## monoclinic hafnium oxide [P21/c, monoclinic], Ar interstitial defect (Ar(i)), in the lowest-energy configuration along its migration path
r²SCAN results
remark: not checked against measurements
lowest principal elastic dipole moment at charge 0 (positive sign: defect expands the lattice): 12.3 eV
P2 (q = 0), elastic dipole tensor eigenvalue with P1 ≤ P2 ≤ P3 (positive for expansion): 16.5 eV
largest eigenvalue of the defect force-dipole tensor at charge 0 (positive when the defect expands the lattice): 18.2 eV

## 4H-silicon carbide, H interstitial defect neighboring Cl replacing C (H(i)–Cl(C)), lowest formation energy configuration for each q
HSE results
remark: not checked against measurements
lowest principal elastic dipole moment at charge 0 (positive sign: defect expands the lattice): 20.0 eV
P2 (q = 0), elastic dipole tensor eigenvalue with P1 ≤ P2 ≤ P3 (positive for expansion): 20.1 eV
largest eigenvalue of the defect force-dipole tensor at charge 0 (positive when the defect expands the lattice): 25.1 eV

## silicon (Si), O interstitial defect neighboring a Zn substitutional (O(i)–Zn(Si)), lowest formation energy configuration for each q
HSE results
lowest principal elastic dipole moment at charge -1 and EF = Ev (positive sign: defect expands the lattice): 0.8 eV
elastic dipole P_mid (intermediate eigenvalue, positive for outward expansion of the crystal), charge -1, EF = VBM: 7.3 eV
highest principal component of the elastic dipole tensor, P_max (charge state -1, Fermi level at the valence band maximum, positive for expansion of the host): 16.8 eV

## monoclinic ZrO2 [P21/c], C on O's site next to N on O's site, in its lowest form at each charge
DD-r²SCAN results
remark: not checked against measurements
lowest principal elastic dipole moment at charge +3 and EF = Ev (positive sign: defect expands the lattice): -0.3 eV
elastic dipole P_mid (intermediate eigenvalue, positive for outward expansion of the crystal), charge +3, EF = VBM: 6.0 eV
highest principal component of the elastic dipole tensor, P_max (charge state +3, Fermi level at the valence band maximum, positive for expansion of the host): 12.6 eV

## diamond-cubic Ge [Fd-3m], C on Ge's site next to interstitial H, in its lowest form at each charge
r²SCAN results
lowest principal elastic dipole moment at charge 0 (positive sign: defect expands the lattice): -9.5 eV
P2 (q = 0), elastic dipole tensor eigenvalue with P1 ≤ P2 ≤ P3 (positive for expansion): -9.5 eV
largest eigenvalue of the defect force-dipole tensor at charge 0 (positive when the defect expands the lattice): 5.5 eV

## α-alumina, C interstitial defect (C(i)), in the lowest-energy configuration along its migration path
r²SCAN results
remark: not checked against measurements
lowest principal elastic dipole moment at charge -2 and EF = Ev (positive sign: defect expands the lattice): 3.1 eV
elastic dipole P_mid (intermediate eigenvalue, positive for outward expansion of the crystal), charge -2, EF = VBM: 32.9 eV
highest principal component of the elastic dipole tensor, P_max (charge state -2, Fermi level at the valence band maximum, positive for expansion of the host): 38.1 eV

## gallium nitride (GaN), Pb replacing Ga (Pb(Ga)), lowest formation energy configuration for each q
HSE results
remark: not checked against measurements
lowest principal elastic dipole moment at charge 0 (positive sign: defect expands the lattice): 16.0 eV
P2 (q = 0), elastic dipole tensor eigenvalue with P1 ≤ P2 ≤ P3 (positive for expansion): 16.0 eV
largest eigenvalue of the defect force-dipole tensor at charge 0 (positive when the defect expands the lattice): 17.1 eV

## C54 TiSi2 [Fddd], B on Si's site next to a vacancy of Si, in the lowest form on its migration path
GGA-PBEsol results
remark: a rival form or path lies close; not checked against measurements
lowest principal elastic dipole moment (positive sign: defect expands the lattice): -7.8 eV
intermediate principal elastic dipole component (sign convention: positive = expansive): -7.3 eV
P1 (elastic dipole principal values ordered P1 ≥ P2 ≥ P3, positive for dilatation of the crystal): -1.5 eV

## alpha-quartz SiO2 [P3221], Pt on Si's site, in its lowest form at each charge
DD-r²SCAN results
remark: a doubtful state; the supercell may bias an open shell's anisotropy; depends on the cell's size; not checked against measurements
lowest principal elastic dipole moment at charge -1 and EF = Ev (positive sign: defect expands the lattice): -1.7 eV
elastic dipole P_mid (intermediate eigenvalue, positive for outward expansion of the crystal), charge -1, EF = VBM: 10.0 eV
highest principal component of the elastic dipole tensor, P_max (charge state -1, Fermi level at the valence band maximum, positive for expansion of the host): 18.9 eV

## IGZO (InGaZnO4) [P2/m, monoclinic], Zn antisite on the Ga site neighboring Sn replacing Ga (Zn(Ga)–Sn(Ga)), ordered cation arrangement, most stable geometry at each charge q
DD-r²SCAN results
remark: not checked against measurements
lowest principal elastic dipole moment at charge 0 (positive sign: defect expands the lattice): 10.3 eV
P2 (q = 0), elastic dipole tensor eigenvalue with P1 ≤ P2 ≤ P3 (positive for expansion): 12.2 eV
largest eigenvalue of the defect force-dipole tensor at charge 0 (positive when the defect expands the lattice): 12.3 eV

## β-gallium oxide, Ca interstitial defect (Ca(i)), in the lowest-energy configuration along its migration path
r²SCAN results
remark: a rival form or path lies close; not checked against measurements
lowest principal elastic dipole moment at charge +2 and EF = Ev (positive sign: defect expands the lattice): 14.7 eV
elastic dipole P_mid (intermediate eigenvalue, positive for outward expansion of the crystal), charge +2, EF = VBM: 17.3 eV
highest principal component of the elastic dipole tensor, P_max (charge state +2, Fermi level at the valence band maximum, positive for expansion of the host): 32.0 eV

## beta-silicon nitride, Zr replacing Si (Zr(Si)), lowest formation energy configuration for each q
DD-r²SCAN results
remark: the supercell may bias an open shell's anisotropy; not checked against measurements
lowest principal elastic dipole moment at charge -1 and EF = Ev (positive sign: defect expands the lattice): 14.7 eV
elastic dipole P_mid (intermediate eigenvalue, positive for outward expansion of the crystal), charge -1, EF = VBM: 27.0 eV
highest principal component of the elastic dipole tensor, P_max (charge state -1, Fermi level at the valence band maximum, positive for expansion of the host): 31.0 eV